## orthorhombic ScTiN2 (space group Pmmn, orthorhombic), In_Ti defect, 1 in every 8 substituted
GGA-PBE results
electronic DOS in a window of about ±0.4 eV centered on the Fermi energy: 0.280 states/eV per atom

## cubic Si7C (space group P-43m, cubic), As_C defect, 1 in every 4 substituted
GFN1-xTB (tight binding) results
electronic DOS in a window of about ±0.4 eV centered on the Fermi energy: 0.142 states/eV per atom

## MoCoSi (space group F-43m)
revPBE results
remark: doubtful
electronic DOS in a window of about ±0.4 eV centered on the Fermi energy: 1.087 states/eV per atom
spin polarization around the Fermi energy: 15.20 %

## HfPt2Se3Te3 (space group P3m1)
r²SCAN+rVV10 results
remark: doubtful: the average over energy may be far from the value at the Fermi level itself, and can even change the other way
electronic DOS in a window of about ±0.4 eV centered on the Fermi energy: 0.224 states/eV per atom

## HfTi5N6 (space group P-1), Bi substituting for Ti (site 1 of 3), 1 in 15
GGA-PBE results
electronic DOS in a window of about ±0.4 eV centered on the Fermi energy: 0.416 states/eV per atom

## orthorhombic Ru2CoAl3 (space group Cmmm, orthorhombic), neutral V_Ru defect, 24-atom simulation cell
GGA-PBEsol results
remark: doubtful
electronic DOS in a window of about ±0.4 eV centered on the Fermi energy: 0.613 states/eV per atom

## A15 triniobium aluminide, neutral V_Nb defect, 32-atom simulation cell
GGA-PBEsol results
electronic DOS in a window of about ±0.4 eV centered on the Fermi energy: 1.131 states/eV per atom

## orthorhombic HfTiSi2 (space group Pmc21, orthorhombic)
DFT-LDA results
electronic DOS in a window of about ±0.4 eV centered on the Fermi energy: 0.350 states/eV per atom

## CaNiH3 (space group Pm-3m)
SCAN results
electronic DOS in a window of about ±0.4 eV centered on the Fermi energy: 0.162 states/eV per atom

## Ta2F (space group Fmmm), C substituting for F, 1 in 12
r²SCAN+D3(BJ)-ATM results
electronic DOS in a window of about ±0.4 eV centered on the Fermi energy: 0.638 states/eV per atom

## TaMoS2Se2 (space group P-6m2), Nb substituting for Ta, 1 in 4
r²SCAN+D3(BJ) results
remark: doubtful: the cells may differ in a second way, such as a distortion that only some of them made, so their differences needn't come from the stated change
electronic DOS in a window of about ±0.4 eV centered on the Fermi energy: 0.405 states/eV per atom

## Pt2Si (space group I4/mmm)
GGA-PBEsol results
electronic DOS in a window of about ±0.4 eV centered on the Fermi energy: 0.269 states/eV per atom

## cubic ThSc3As4 (space group Pm-3m, cubic), La_Th defect, 1 in every 4 substituted
TPSS results
electronic DOS in a window of about ±0.4 eV centered on the Fermi energy: 0.258 states/eV per atom

## Ni2Pd2GeSi3 (space group Pm)
GGA-PBEsol results
electronic DOS in a window of about ±0.4 eV centered on the Fermi energy: 0.292 states/eV per atom
mixing energy relative to Ni4GeSi3 and Pd4GeSi3 in the Pm structure: 42.76 meV per atom

## triclinic TaNb2WO8 (space group P-1, triclinic)
GGA-PBEsol results
electronic DOS in a window of about ±0.4 eV centered on the Fermi energy: 0.446 states/eV per atom

## hexagonal TaMoSe2Te2 (space group P-6m2, hexagonal), neutral Mo_Te defect, 24-atom simulation cell
rev-vdW-DF2 results
electronic DOS in a window of about ±0.4 eV centered on the Fermi energy: 0.336 states/eV per atom

## orthorhombic W2MoS8O (space group Cmmm, orthorhombic)
GGA-PBEsol results
electronic DOS in a window of about ±0.4 eV centered on the Fermi energy: 0.539 states/eV per atom

## cubic titanium hydride, F_H defect, 1 in every 16 substituted
optB88-vdW results
electronic DOS in a window of about ±0.4 eV centered on the Fermi energy: 0.544 states/eV per atom

## hexagonal Ti2InN (space group P63/mmc, hexagonal)
GGA-PBEsol results
electronic DOS in a window of about ±0.4 eV centered on the Fermi energy: 0.512 states/eV per atom

## trigonal Ag5Pb2O6 (space group P-31m, trigonal), neutral V_Pb defect, 26-atom simulation cell
r2SCAN meta-GGA results
remark: doubtful
electronic DOS in a window of about ±0.4 eV centered on the Fermi energy: 0.405 states/eV per atom

## orthorhombic IrPtSi2 (1 0 0) (space group Pmn21, orthorhombic), 7.1-Å-thick slab
GGA-PBE results
electronic DOS in a window of about ±0.4 eV centered on the Fermi energy: 0.441 states/eV per atom

## trigonal MoVS2Te2 (space group P3m1, trigonal), neutral Te_Mo defect, 24-atom simulation cell
PBE+D3(BJ) results
electronic DOS in a window of about ±0.4 eV centered on the Fermi energy: 0.493 states/eV per atom
spin polarization around the Fermi energy: -16.46 %
M_tot per cell: 2.841 μ_B
highest spin magnetic moment among all atomic sites: 0.644 μ_B

## tetragonal LiCoAs (space group P4/nmm, tetragonal), Ga_Li defect, doped with 25% gallium
GGA-PBEsol results
electronic DOS in a window of about ±0.4 eV centered on the Fermi energy: 0.633 states/eV per atom
spin polarization around the Fermi energy: 12.16 %
M_tot per cell: 1.484 μ_B
highest spin magnetic moment among all atomic sites: 0.345 μ_B

## orthorhombic tungsten dioxide (space group Fddd, orthorhombic)
revPBE results
electronic DOS in a window of about ±0.4 eV centered on the Fermi energy: 0.311 states/eV per atom